Simulation summary

According to DFT-PBE, a (100)-oriented LuRu₂Si₂ surface (space group I4/mmm) (4.2 Å thick layer) has a mean distance to the closest neighbouring atom of 2.476 Å, a vertical distance between the film's topmost and bottommost nuclei of 2.287 Å and a shortest interatomic distance d_min of 2.366 Å. According to DFT-PBEsol, a (112̄0)-oriented In₅P₂As₃ surface (space group R3m) (4.2 Å thick layer) has a mean distance to the closest neighbouring atom of 2.538 Å, a vertical distance between the film's topmost and bottommost nuclei of 2.808 Å and a shortest interatomic distance d_min of 2.482 Å. At the DFT-PBE level, the (11-20) surface of TiWC (space group P3m1) (6.0 Å film) shows a mean distance to the closest neighbouring atom of 2.061 Å, a vertical distance between the film's topmost and bottommost nuclei of 4.596 Å and a shortest interatomic distance d_min of 2.000 Å. At the DFT-PBEsol level, a (010)-oriented Ge₃STe₂ surface (space group Cm) (8.1 Å thick layer) shows a mean distance to the closest neighbouring atom of 2.606 Å, a vertical distance between the film's topmost and bottommost nuclei of 6.461 Å and a shortest interatomic distance d_min of 2.429 Å. At the DFT-PBE level, a (100)-oriented orthorhombic MgSiN₂ surface (space group Pna2₁) (13.3 Å thick layer) shows a mean distance to the closest neighbouring atom of 1.800 Å, a vertical distance between the film's topmost and bottommost nuclei of 11.70 Å and a shortest interatomic distance d_min of 1.650 Å. At the DFT-PBEsol level, the (100) surface of Na5Cl3Br2 (space group C2/m) (13.6 Å film) shows a mean distance to the closest neighbouring atom of 2.775 Å, a vertical distance between the film's topmost and bottommost nuclei of 13.02 Å and a shortest interatomic distance d_min of 2.665 Å. According to DFT-PBE, the (001) surface of rutile MoO2 (space group P42/mnm) (8.0 Å film) (remark: doubtful: the cells may differ in a second way, such as a distortion that only some of them made, so their differences needn't come from the stated change) has a mean distance to the closest neighbouring atom of 1.917 Å and a shortest interatomic distance d_min of 1.890 Å. According to DFT-PBEsol, a (101̄0)-oriented SrCa₂F₆ surface (space group P3̄m1) (10.2 Å thick layer) has a mean distance to the closest neighbouring atom of 2.264 Å, a vertical distance between the film's topmost and bottommost nuclei of 9.346 Å and a shortest interatomic distance d_min of 2.081 Å. According to DFT-PBEsol, a (010)-oriented HfZrS₄ surface (space group P2₁/c) (9.4 Å thick layer) has a mean distance to the closest neighbouring atom of 2.467 Å, a vertical distance between the film's topmost and bottommost nuclei of 8.730 Å and a shortest interatomic distance d_min of 2.424 Å. At the DFT-PBE level, a (100)-oriented In₄S₅Se surface (space group C2) (9.7 Å thick layer) shows a mean distance to the closest neighbouring atom of 2.562 Å, a vertical distance between the film's topmost and bottommost nuclei of 7.886 Å and a shortest interatomic distance d_min of 2.505 Å. At the DFT-PBEsol level, a (010)-oriented Al₄PAs₂Sb surface (space group Cm) (10.2 Å thick layer) shows a mean distance to the closest neighbouring atom of 2.425 Å, a vertical distance between the film's topmost and bottommost nuclei of 9.096 Å and a shortest interatomic distance d_min of 2.323 Å. According to DFT-PBEsol, the (110) surface of ScTaRuFe (space group P4mm) (8.7 Å film) has a mean distance to the closest neighbouring atom of 2.548 Å, a vertical distance between the film's topmost and bottommost nuclei of 6.968 Å and a shortest interatomic distance d_min of 2.424 Å. At the DFT-PBE level, a (111)-oriented Cs₂SnI₆ surface (space group Fm3̄m) (13.9 Å thick layer) shows a mean distance to the closest neighbouring atom of 3.178 Å, a vertical distance between the film's topmost and bottommost nuclei of 10.31 Å and a shortest interatomic distance d_min of 2.899 Å. According to DFT (LDA), a (001)-oriented C54-TiSi₂ surface (6.3 Å thick layer) has a mean distance to the closest neighbouring atom of 2.509 Å, a vertical distance between the film's topmost and bottommost nuclei of 4.271 Å and a shortest interatomic distance d_min of 2.492 Å. At the PBE+D3(BJ) level, a 2D sheet of In₂SeS (space group P3m1) (layer count 3) shows a mean distance to the closest neighbouring atom of 2.599 Å, a geometric thickness (center to center of the outermost atoms) of 21.73 Å and a mean interlayer distance of 8.272 Å. According to DFT (r2SCAN), a (100)-oriented ZrOSe surface (space group P4/nmm) (5.5 Å thick layer) has a mean distance to the closest neighbouring atom of 2.321 Å, a vertical distance between the film's topmost and bottommost nuclei of 4.904 Å and a shortest interatomic distance d_min of 2.027 Å. At the DFT (r2SCAN) level, the (100) surface of ε-Cu3Sn (space group Pmmn) (4.3 Å film) shows a mean distance to the closest neighbouring atom of 2.598 Å, a vertical distance between the film's topmost and bottommost nuclei of 2.659 Å and a shortest interatomic distance d_min of 2.533 Å. According to DFT-PBE, a (101̄0) slab of quartz (SiO₂) (space group P3₁21) (15.9 Å thick layer) has a mean distance to the closest neighbouring atom of 1.601 Å, a vertical distance between the film's topmost and bottommost nuclei of 14.92 Å and a shortest interatomic distance d_min of 1.539 Å. According to DFT-PBEsol, a (112̄0)-oriented Cd₂AsBr surface (space group P3m1) (8.3 Å thick layer) has a mean distance to the closest neighbouring atom of 2.638 Å, a vertical distance between the film's topmost and bottommost nuclei of 7.448 Å and a shortest interatomic distance d_min of 2.590 Å. According to PBE+D3(BJ), a 2D sheet of 2H-TaS₂ (layer count 3) has a mean distance to the closest neighbouring atom of 2.468 Å, a geometric thickness (center to center of the outermost atoms) of 15.19 Å and a mean interlayer distance of 6.025 Å. According to DFT-PBEsol, a (010)-oriented CoNiCu surface (space group Imm2) (5.3 Å thick layer) has a mean distance to the closest neighbouring atom of 2.434 Å, a vertical distance between the film's topmost and bottommost nuclei of 3.539 Å and a shortest interatomic distance d_min of 2.416 Å. According to DFT-PBE, a (001)-oriented Ta₂C surface (space group Fd3̄m) (4.4 Å thick layer) has a mean distance to the closest neighbouring atom of 2.168 Å, a vertical distance between the film's topmost and bottommost nuclei of 2.614 Å and a shortest interatomic distance d_min of 2.167 Å. According to PBE+D3(BJ), a 2D sheet of α-SnO (layer count 4) has a mean distance to the closest neighbouring atom of 2.245 Å, a geometric thickness (center to center of the outermost atoms) of 16.72 Å and a mean interlayer distance of 4.790 Å. At the DFT (LDA) level, a (101)-oriented TlSe-type TlInTe₂ surface (space group I4/mcm) (5.4 Å thick layer) shows a mean distance to the closest neighbouring atom of 2.867 Å, a vertical distance between the film's topmost and bottommost nuclei of 3.432 Å and a shortest interatomic distance d_min of 2.762 Å. At the DFT-PBEsol level, a thin film exposing the (101̄0) face of AuCdSn₂ (thickness: approx. 12 Å, indexing: ordered cell, substitution: Sb for outermost Sn) shows a mean distance to the closest neighbouring atom of 2.796 Å, a geometric thickness (center to center of the outermost atoms) of 10.13 Å and a minimum distance d_min from a substitution site to any atom in the rest of the slab of 2.819 Å. According to DFT-PBEsol, the (11-20) surface of HfZrCO (space group R3m) (6.5 Å film) has a mean distance to the closest neighbouring atom of 2.162 Å, a vertical distance between the film's topmost and bottommost nuclei of 4.860 Å and a shortest interatomic distance d_min of 2.110 Å. At the rev-vdW-DF2 level, a 2D sheet of Sn₂SbS₂I₃ (space group Cmc2₁) (layer number N = 1) shows a mean distance to the closest neighbouring atom of 2.759 Å, a geometric thickness (center to center of the outermost atoms) of 8.133 Å, a lattice constant a of 4.218 Å and a b of 16.02 Å. At the rev-vdW-DF2 level, a sheet of NiTiCl6 (space group R3) (2 layers) shows a mean distance to the closest neighbouring atom of 2.354 Å, a geometric thickness (center to center of the outermost atoms) of 8.463 Å and a mean interlayer distance of 5.748 Å. According to DFT-PBEsol, a (110)-oriented cubic Na₃Bi surface (10.7 Å thick layer) has a mean distance to the closest neighbouring atom of 3.184 Å, a vertical distance between the film's topmost and bottommost nuclei of 8.721 Å and a shortest interatomic distance d_min of 3.151 Å. At the rev-vdW-DF2 level, a 2D sheet of alpha-SnSe (layer count 4) shows a mean distance to the closest neighbouring atom of 2.764 Å, a geometric thickness (center to center of the outermost atoms) of 20.42 Å and a mean interlayer distance of 5.824 Å. At the DFT-PBE level, the (110) surface of Zn3SO2 (space group Cmc21) (15.5 Å film) shows a mean distance to the closest neighbouring atom of 2.043 Å, a vertical distance between the film's topmost and bottommost nuclei of 14.36 Å and a shortest interatomic distance d_min of 1.902 Å. According to DFT-PBE, the (100) surface of Al2PAs (space group P-4m2) (6.0 Å film) has a mean distance to the closest neighbouring atom of 2.405 Å, a vertical distance between the film's topmost and bottommost nuclei of 4.510 Å and a shortest interatomic distance d_min of 2.356 Å.